| Crystal | Symmetry | Case | Theory | Result |
|---|---|---|---|---|
| rhombohedral TlIn11Hf2(BO3)14 | No. 148 | - | r2SCAN | magnetic moment per atom 0.00 Bohr magnetons per atom |
| tetragonal MgZr | No. 129 | - | r2SCAN | B0 61 GPa |
| monoclinic LiSr2Mg2GaN4 | No. 12 | - | r2SCAN | electronic contribution to the dielectric constant from r2SCAN 5.59 |
| tetragonal Pd2Cu8AgAu13 (001) surface | No. 99 | - | r2SCAN | specific surface energy 0.90 J/m² |
| Cs8Pb7HgBr24 | P-1 | - | r2SCAN+rVV10 | crystal density 4.99 g/cm^3; energy relative to the most stable decomposition products 17 meV atom⁻¹; E_coh 3.04 eV per atom |
| monoclinic Tl2MgB4O10 (10-2) surface | No. 14 | - | r2SCAN | ionization energy 7.18 eV |
| monoclinic CuP2O6 (copper metaphosphate) | No. 13 | (100) surface plane | the study of adsorption in HSE06 (starting from r2SCAN+rVV10's structures) | HSE06 adsorption energy of H2O -0.51 eV |
| triclinic (C16H17ONTe)(C16H17O2N) | No. 1 | - | r2SCAN+D4 | enthalpy of formation -0.07 eV per atom |